Computed values

crystal; space group; system; method; power factor S²σ at optimal electron doping at room temperature for a relaxation time of 10 fs [μW/(cm K²)]; (S²σ)_max for electron doping along the highest-PF axis (CRTA, τ = 10 fs, T = 300 K) [μW/(cm K²)]; transport effective mass of holes for p = 10²⁰ cm⁻³ at room temperature [mₑ]; peak thermoelectric power factor (PF) for holes at room temperature with a constant relaxation time of 10 fs [μW/(cm K²)]; (S²σ)_max for hole doping along the highest-PF axis (CRTA, τ = 10 fs, T = 300 K) [μW/(cm K²)]
MgHgIn4Se8; F-43m; temperature: 300, doping: 20; r2SCAN with spin-orbit coupling; 0.9; 0.9; 1.75; 18.6; 18.6